First-principles data

Compound, Space group, System, Method, Remark, Result
Cr₂N₄TaTi, "Pmm2, orthorhombic", at 4.5 GPa, PBEsol+DMFT, -, largest lasting moment of a d shell in the paramagnet 1.945 μB; largest instantaneous moment of a d shell 2.508 μB
CdMgO₄Pb₂, "Pmm2, orthorhombic", -, SevenNet-0+D3(BJ) (machine-learned potential), doubtful: it relaxed to a cell whose proportions differ from the given one's by over 8%; without LO-TO splitting, highest zone-center phonon frequency 510 cm-1
AgPdSn₄, "P4/mmm, tetragonal", -, r2SCAN, -, formation energy -0.10 eV/atom
Mg₂PbSe₄Sn, "Pmm2, orthorhombic", -, PBEsol, -, mean electron effective mass 0.18 m_e